Calculations on a neutral Rh antisite on the Pt site (Rh_Pt) (site 5 of 5) in WRhPt14 in P4/mmm (supercell size: 32 atoms) with r2SCAN+SOC yield a density of states N(E) averaged over approximately EF ± 0.4 eV of 1.129 states/eV per atom.
Calculations on the (110) surface of RuRh2Pd in P4/mmm (3.8 Å film) with r2SCAN+SOC yield a density of states N(E) averaged over approximately EF ± 0.2 eV of 1.959 states/eV per atom.
With HSE12s, we obtain for the AuZn5(010) surface in P2_1/m (12.0 Å thin film) (remark: doubtful: it includes the strain energy of another functional's geometry) an E_surf of 0.93 J m-2.
Calculations on Al replacing Ge (Al_Ge) (site 3 of 10) in Ge10Si5C in Pm (site fraction 1/20) with GFN1-xTB (tight binding) yield a density of states N(E) averaged over approximately EF ± 0.4 eV of 0.154 states/eV per atom.
Calculations on AuCd-type MoPt with HSE06 (remark: doubtful: it includes the strain energy of another functional's geometry) yield a formation energy of -0.37 eV per atom.
With PBEsol, we obtain for a two-dimensional structure of HfSn2S3Se3 (remark: doubtful) an electron affinity (EA) of 5.52 eV.
Calculations on the (100) surface of Ti2Ga5 in P4/mbm (4.5 Å film) with r2SCAN+SOC yield a density of states N(E) averaged over approximately EF ± 0.2 eV of 1.144 states/eV per atom.
With r2SCAN, we obtain for the Rh2MoO6(001) surface in P4_2/mnm (18.0 Å thin film) a calculated band gap Eg of 0.00 eV.
With HISS, we obtain for the CoNi4(110) surface in I4/m (7.8 Å thin film) (remark: doubtful: it includes the strain energy of another functional's geometry) an E_surf of 1.30 J m-2.
With LDA, we obtain for the Sc2SnO2(100) surface in I4/mmm (7.1 Å thin film) a WF of 3.39 eV.
Calculations on Se replacing O (Se_O) in Rb2IrO2F4 in C2/m (site fraction 1/8) with r2SCAN yield a total spin moment ms of the cell of 4 μ_B and a highest spin magnetic moment among all atomic sites of 0.555 μ_B.
Calculations on V substituting for Nb (next to 2 Hf, 10 Nb and 2 Ti) in HfTiNb6 in Cmmm (1 in 24) with PET-OMat-S (machine-learned potential) yield a substitutional energy of 0.20 eV.
With optB86b-vdW, we obtain for Co substituting for Li in ilmenite-type LiNbO3 in R-3 (25% Co) a total spin moment ms of the cell of 2 μ_B and a highest spin magnetic moment among all atomic sites of 1.955 μ_B.
Calculations on ScBi2SbTe6 in Pm with r2SCAN+rVV10 (remark: doubtful) yield an electron effective mass of 0.35 m0.
With PET-OMat-S (machine-learned potential), we obtain for Fe substituting for Co (3-fold site) in Co5B2Si in Fmmm (1 in 20) a substitutional energy of 0.01 eV.
Calculations on Sn2Ge2BSi7 in P1 (middle pair) with LDA (remark: doubtful: the reference from which the result counts may be unsound) yield a defect–defect interaction energy (negative if attractive) of 0.154 eV.
Calculations on the (100) surface of Ga4AlAs5 in I-4 (13.5 Å film) with r2SCAN yield an electron affinity (EA) of 3.68 eV.
Calculations on the SrNiCu2(11-20) surface in R-3m (8.2 Å thin film) with HSE06 yield a WF of 3.21 eV.
Calculations on Ti6SnSb2 in P-62m with r2SCAN+SOC yield a calculated band gap Eg of 0.00 eV.
Calculations on Li3PTe2Se2 in Pc with SOGGA yield a formation energy of -0.54 eV per atom.
With MACE-MPA-0 (machine-learned potential), we obtain for P replacing S (P_S) in YPd3S4 in Pm-3n (site fraction 1/16) a substitutional energy of 0.88 eV.
With HSE12s, we obtain for La4PSe3 in I4/mmm a density of states N(E) averaged over approximately EF ± 0.4 eV of 0.386 states/eV per atom.
Calculations on Hf3ZrP4 in P3m1 with vdW-DF-cx yield a density of states N(E) averaged over approximately EF ± 0.4 eV of 0.276 states/eV per atom.
Calculations on a neutral Ge antisite on the Si site (Ge_Si) (site 5 of 10) in SnGeSi10 in P3m1 (48-atom simulation cell, with respect to the elemental phases) with r2SCAN+rVV10 yield a defect formation enthalpy ΔHf of 0.00 eV.